Computed values

a shorted capacitor of polar (Pca21) Hf0.5Zr0.5O2 (001) between O-ended IrO2(100) electrodes, 8 cation planes thick, ordered alloy, rutile IrO2 strained to fit the film, abrupt single-domain model, polarization counted from cubic fluorite, with 1/2 O removed and 1/2 F added for each outermost cation at its top interface, at the bottom electrode; PBEsol on r2SCAN+rVV10 geometries (remark: the same calculation in r2SCAN+rVV10 missed its lab check; an electrode reconstructed; includes any change in the interface's bonding); change in the interfacial barrier EC − EF on ferroelectric switching (P away from minus toward the electrode) 1.92 eV
shorted capacitor of wurtzite Al0.67Sc0.33N (0001) on Ti-ended TiN(111) and under W(110), 8 cation planes thick, ordered alloy with zigzag chains of the rarer cation, rock-salt TiN and bcc W strained to fit the film, abrupt single-domain model, at the bottom electrode; PBEsol on r2SCAN+rVV10 geometries (remark: the same calculation in r2SCAN+rVV10 missed its lab check; the bottom electrode is strained by up to 5.6%; includes any change in the interface's bonding); change in the interfacial barrier EC − EF on ferroelectric switching (P away from minus toward the electrode) -1.00 eV
short-circuited TaC(110)/wurtzite AlN(0001)/TaC(110) capacitor, single-domain film of 8 cation layers, sharp interfaces, rocksalt TaC electrodes strained to the film lattice; r2SCAN+rVV10 (remark: this method missed its lab check; an electrode reconstructed; includes any change in the interface's bonding); change in the interfacial barrier EC − EF on ferroelectric switching (P away from minus toward the electrode) 0.10 eV; screening length λ_eff 0.003 Å
Mo(110)/wz-Al₀.₆₇Sc₀.₃₃N(0001)/Mo(110) heterostructure under short-circuit conditions, 8 cation planes thick, ordered alloy with zigzag chains of the rarer cation, at +1% biaxial strain, bcc Mo strained to fit the film, abrupt single-domain model; TASK on r2SCAN+rVV10 geometries (remark: the same calculation in r2SCAN+rVV10 missed its lab check; includes any change in the interface's bonding); change in the interfacial barrier EC − EF on ferroelectric switching (P away from minus toward the electrode) -0.34 eV
MFM capacitor at V = 0 (film: Pca21 ZrO₂ (111), both electrodes: Ru (0001)), 6 cation planes thick, hcp Ru strained to fit the film, abrupt single-domain model, polarization counted from cubic fluorite, with 1/2 O removed and 1/2 F added for each outermost cation at its top interface, at the bottom electrode; LDA on r2SCAN+rVV10 geometries (remark: the same calculation in r2SCAN+rVV10 missed its lab check; includes any change in the interface's bonding); change in the interfacial barrier EC − EF on ferroelectric switching (P away from minus toward the electrode) -0.24 eV
polar Pca2_1 HfO₂(001) slab between the N faces of two NbN(111) electrodes shorted together, thickness: 8 cation planes, electrodes: NbN (B1) strained to the film, model: abrupt single-domain, P reference: cubic fluorite; PBEsol with a finer k-mesh on r2SCAN+rVV10 geometries (remark: the same calculation in r2SCAN+rVV10 missed its lab check; an electrode reconstructed; includes any change in the interface's bonding); change in the interfacial barrier EC − EF on ferroelectric switching (P away from minus toward the electrode) -1.35 eV
shorted capacitor of tetragonal (P4mm) BaTiO3 (001) between Ru(0001) electrodes, 11 cation planes thick, ending in BaO, hcp Ru strained to fit the film, single domain; PBEsol on r2SCAN+rVV10 geometries (remark: the same calculation in r2SCAN+rVV10 missed its lab check; an interface reacted; includes any change in the interface's bonding); change in the interfacial barrier EC − EF on ferroelectric switching (P away from minus toward the electrode) -0.14 eV
a shorted capacitor of polar (Pca21) Hf0.5Zr0.5O2 (001) between N-ended TiN(111) electrodes, 8 cation planes thick, ordered alloy, rock-salt TiN strained to fit the film, abrupt single-domain model, polarization counted from cubic fluorite, with 1/2 O added for each outermost cation at its top interface, at the bottom electrode; r2SCAN+rVV10 (remark: this method missed its lab check; an electrode reconstructed; includes any change in the interface's bonding); change in the interfacial barrier EC − EF on ferroelectric switching (P away from minus toward the electrode) -2.14 eV; screening length λ_eff -0.149 Å
polar Pca2_1 Hf₀.₅Zr₀.₅O₂(001) slab between the O faces of two RuO₂(100) electrodes shorted together, 8 cation planes thick, ordered alloy, rutile RuO2 strained to fit the film, abrupt single-domain model, polarization counted from cubic fluorite, with 1 O added for each outermost cation at its top interface, at the top electrode; PBEsol with a finer k-mesh on r2SCAN+rVV10 geometries (remark: the same calculation in r2SCAN+rVV10 missed its lab check; carriers spilled into the film in r2SCAN+rVV10, so barriers and fields reflect a pinned band edge, not the interface; sensitive to spin; includes any change in the interface's bonding); change in the interfacial barrier EC − EF on ferroelectric switching (P away from minus toward the electrode) -1.17 eV
Pca2_1 Hf₀.₅Zr₀.₅O₂(111) ferroelectric capacitor with Ir(111) electrodes under short-circuit boundary conditions, 6 cation planes thick, ordered alloy, fcc Ir strained to fit the film, abrupt single-domain model, polarization counted from cubic fluorite, with 1/2 O added and 1/2 H added for each outermost cation at its top interface, at the top electrode; RPBE on r2SCAN+rVV10 geometries (remark: the same calculation in r2SCAN+rVV10 missed its lab check; includes any change in the interface's bonding); change in the interfacial barrier EC − EF on ferroelectric switching (P away from minus toward the electrode) -0.31 eV
Ir(111)/wz-Al₀.₈₆B₀.₁₄N(0001)/Ir(111) heterostructure under short-circuit conditions, 8 cation monolayers, chemically ordered with zigzag rows of the minor cation, single-domain state, abrupt contacts to fcc Ir strained onto the film; PBEsol with a finer k-mesh on r2SCAN+rVV10 geometries (remark: the same calculation in r2SCAN+rVV10 missed its lab check; includes any change in the interface's bonding); change in the interfacial barrier EC − EF on ferroelectric switching (P away from minus toward the electrode) 0.61 eV
Pca2_1 Hf₀.₅Zr₀.₅O₂(111) ferroelectric capacitor with Pt(111) electrodes under short-circuit boundary conditions, 6 cation planes thick, ordered alloy, fcc Pt strained to fit the film, abrupt single-domain model, polarization counted from cubic fluorite, with Y in place of all the outermost cations and 1/2 O removed for each outermost cation at its top interface, at the top electrode; PBEsol with a finer k-mesh on r2SCAN+rVV10 geometries (remark: the same calculation in r2SCAN+rVV10 missed its lab check; an electrode reconstructed; includes any change in the interface's bonding); change in the interfacial barrier EC − EF on ferroelectric switching (P away from minus toward the electrode) 0.62 eV
polar Pca2_1 Hf₀.₅Zr₀.₅O₂(001) slab between the Ta faces of two TaN(111) electrodes shorted together, 8 cation planes thick, ordered alloy, rock-salt TaN strained to fit the film, abrupt single-domain model, polarization counted from cubic fluorite, with 1/2 N added for each outermost cation at its top interface, at the bottom electrode; TASK on r2SCAN+rVV10 geometries (remark: the same calculation in r2SCAN+rVV10 missed its lab check; an electrode reconstructed; includes any change in the interface's bonding); change in the interfacial barrier EC − EF on ferroelectric switching (P away from minus toward the electrode) -0.84 eV
MFM capacitor at V = 0 (film: Pca21 Hf₀.₅Zr₀.₅O₂ (001), both electrodes: Ni (111)), 8 cation layers thick, ordered alloy, fcc Ni strained to match the film, abrupt interfaces, single domain, polarization relative to cubic fluorite; RPBE on r2SCAN+rVV10 geometries (remark: the same calculation in r2SCAN+rVV10 missed its lab check; includes any change in the interface's bonding); change in the interfacial barrier EC − EF on ferroelectric switching (P away from minus toward the electrode) -0.69 eV
a shorted capacitor of polar (Pca21) HfO2 (001) between Ti-ended TiN(111) electrodes, 8 cation planes thick, rock-salt TiN strained to fit the film, abrupt single-domain model, polarization counted from cubic fluorite, with 1 O removed for each outermost cation at its top interface, at the top electrode; spin-polarized r2SCAN+rVV10 on geometries relaxed without spin (remark: the same calculation in r2SCAN+rVV10 missed its lab check; electrons in the film probably pin an interface's barrier; includes any change in the interface's bonding); change in the interfacial barrier EC − EF on ferroelectric switching (P away from minus toward the electrode) 1.11 eV
a shorted capacitor of polar (Pca21) HfO2 (001) between Ag(111) electrodes, 8 cation planes thick, fcc Ag strained to fit the film, abrupt single-domain model, polarization counted from cubic fluorite; TASK on r2SCAN+rVV10 geometries (remark: the same calculation in r2SCAN+rVV10 missed its lab check; includes any change in the interface's bonding); change in the interfacial barrier EC − EF on ferroelectric switching (P away from minus toward the electrode) 0.05 eV
W(110)/wz-Al₀.₆₇Sc₀.₃₃N(0001)/W(110) heterostructure under short-circuit conditions, 8 cation planes thick, ordered alloy with zigzag chains of the rarer cation, bcc W strained to fit the film, abrupt single-domain model, with 1 N added for each outermost cation at its top interface, at the bottom electrode; r2SCAN+rVV10 (remark: this method missed its lab check; an electrode reconstructed; includes any change in the interface's bonding); change in the interfacial barrier EC − EF on ferroelectric switching (P away from minus toward the electrode) -0.31 eV; screening length λ_eff -0.013 Å
hexagonal wurtzite AlN(0001) slab between the Ti-terminated (111) surfaces of two TiN electrodes shorted together, 8 cation planes thick, rock-salt TiN strained to fit the film, abrupt single-domain model, with 2/3 N added for each outermost cation at its top interface, at the bottom electrode; LDA on r2SCAN+rVV10 geometries (remark: the same calculation in r2SCAN+rVV10 missed its lab check; an electrode reconstructed; includes any change in the interface's bonding); change in the interfacial barrier EC − EF on ferroelectric switching (P away from minus toward the electrode) -0.27 eV
MFM capacitor at V = 0 (film: Pca21 Hf₀.₅Zr₀.₅O₂ (001), both electrodes: Mo (110)), 8-cation-plane ordered alloy film, ε_biaxial = +1%, Mo (bcc) strained to match, abrupt contacts, single-domain state, P vs. cubic fluorite; RPBE on r2SCAN+rVV10 geometries (remark: the same calculation in r2SCAN+rVV10 missed its lab check; includes any change in the interface's bonding); change in the interfacial barrier EC − EF on ferroelectric switching (P away from minus toward the electrode) 0.17 eV
MFM capacitor at V = 0 (film: Pca21 Hf₀.₅Zr₀.₅O₂ (111), both electrodes: Ru (0001)), 6 cation planes thick, ordered alloy, hcp Ru strained to fit the film, abrupt single-domain model, polarization counted from cubic fluorite, with Nb in place of the metal of the electrode's first plane at its top interface, at the bottom electrode; PBEsol on r2SCAN+rVV10 geometries (remark: the same calculation in r2SCAN+rVV10 missed its lab check; includes any change in the interface's bonding); change in the interfacial barrier EC − EF on ferroelectric switching (P away from minus toward the electrode) -0.22 eV
polar Pca2_1 ZrO₂(001) slab between the Ti faces of two TiN(111) electrodes shorted together, 8 cation planes thick, rock-salt TiN strained to fit the film, abrupt single-domain model, polarization counted from cubic fluorite, with 1/2 H added for each outermost cation at its top interface, at the bottom electrode; LDA on r2SCAN+rVV10 geometries (remark: the same calculation in r2SCAN+rVV10 missed its lab check; a band edge is near the Fermi level in r2SCAN+rVV10, so carriers may spill into the film; electrons in the film probably pin an interface's barrier; includes any change in the interface's bonding); change in the interfacial barrier EC − EF on ferroelectric switching (P away from minus toward the electrode) 0.49 eV
MFM capacitor at V = 0 (film: Pca21 ZrO₂ (001), both electrodes: W (110)), 8 cation planes thick, bcc W strained to fit the film, abrupt single-domain model, polarization counted from cubic fluorite, with 1/2 H added for each outermost cation at its top interface, at the top electrode; r2SCAN+rVV10 (remark: this method missed its lab check; includes any change in the interface's bonding); change in the interfacial barrier EC − EF on ferroelectric switching (P away from minus toward the electrode) -0.16 eV; screening length λ_eff -0.013 Å
a shorted capacitor of wurtzite Al0.86Sc0.14N (0001) between Ni(111) electrodes, 8 cation planes thick, ordered alloy with zigzag chains of the rarer cation, fcc Ni strained to fit the film, abrupt single-domain model; LDA on r2SCAN+rVV10 geometries (remark: the same calculation in r2SCAN+rVV10 missed its lab check; includes any change in the interface's bonding); change in the interfacial barrier EC − EF on ferroelectric switching (P away from minus toward the electrode) -0.23 eV
Pt(111)/wz-AlN(0001)/Pt(111) heterostructure under short-circuit conditions, 8 cation planes thick, fcc Pt strained to fit the film, single domain, with 1/3 O added for each outermost cation at its top interface, at the bottom electrode; RPBE on r2SCAN+rVV10 geometries (remark: the same calculation in r2SCAN+rVV10 missed its lab check; an electrode reconstructed; an interface reacted; includes any change in the interface's bonding); change in the interfacial barrier EC − EF on ferroelectric switching (P away from minus toward the electrode) -0.01 eV